Calculated properties

rock-salt ScAs (space group No. 225); r2SCAN; d_NN(Sc–As): 2.74 Å
tetragonal SrAu2O4 (space group No. 88), substitutional Y impurity at the Sr site; HSE06 (remark: further charges may be stable); (+/0) donor level above the valence band: 2.69 eV; (+/0) donor level below the conduction band: 0.56 eV
monoclinic Ca4SiN4 (space group No. 14), Si-site vacancy; r2SCAN with HSE06 band edges; (4+/3+) transition level above the valence band: 0.36 eV; (4+/3+) transition level below the conduction band: 2.11 eV; (3+/2+) triple donor level above the valence band: 0.69 eV; (3+/2+) triple donor level below the conduction band: 1.78 eV; (2+/+) double donor level above the valence band: 1.28 eV; (2+/+) double donor level below the conduction band: 1.19 eV
tetragonal BaMgSi (space group No. 129), (001)-oriented surface, Ba-terminated, with Si beneath; r2SCAN; isotropic surface stress f (tensile positive): 0.8 N/m
trigonal MgBr2 (space group No. 164), (10-10)-oriented surface, Br-terminated, with Mg beneath, from the bulk band edges; r2SCAN+rVV10; electron affinity χ: 2.68 eV
diamond cubic Si, O in an interstitial position adjacent to a Bi substitutional; HSE06 (remark: shallow levels aren't counted); charge state with the lowest formation energy at every E_F in the gap: 1 e
HfSnS3 (space group Pnma), In on Sn's site, in the growth that favours it most; r2SCAN+rVV10 with HSE06 band edges; defect formation energy of the +1 charge state for E_F at the valence band edge: 0.40 eV; defect formation energy of the 0 charge state for E_F at the valence band edge: 0.87 eV; defect formation energy of the -1 charge state for E_F at the valence band edge: 1.63 eV
monoclinic LiInW2O8 (space group No. 15), (010)-oriented surface, terminated by 4 O, with In beneath, from the bulk band edges; HSE06; VBM depth below vacuum: 8.32 eV
beta-Ga2O3 (space group No. 12), H in an interstitial position adjacent to a substitutional Be impurity at the Ga site; r2SCAN; binding energy (isolated defects minus complex) for (Be_Ga–H_i) (q = +1) from Be_Ga (q = 0) + H_i (q = +1): 0.46 eV; binding energy (isolated defects minus complex) for (Be_Ga–H_i) (q = 0) from Be_Ga (q = -1) + H_i (q = +1): 0.96 eV
MgZr3C2 (space group P63/mmc), (0001) surface, ending in Mg over Zr; r2SCAN; work function: 4.02 eV
monoclinic InVF4 (space group No. 15), (100)-oriented surface, terminated by half a layer of In, with F beneath, from the bulk band edges; HSE06; electron affinity χ: 3.00 eV
monoclinic Ba2LaAg5S6 (space group No. 12), substitutional Y impurity at the Ba site; r2SCAN with HSE06 band edges; (+/-) transition level above the valence band: 2.03 eV; (+/-) transition level below the conduction band: 0.23 eV